Simulation summary

BiBr3 (P21/c) by r2SCAN+D4 → magnetic moment 0.00 μB per atom
Eu2ReC3H (Immm) by r2SCAN meta-GGA → magnetic moment 0.00 μB per atom
Li2TiF6 (P42/mnm) by HSE06 hybrid DFT → magnetic moment 0.00 μB per atom
LuRu (Pm-3m) by DFT (PBE) → magnetic moment 0.00 μB per atom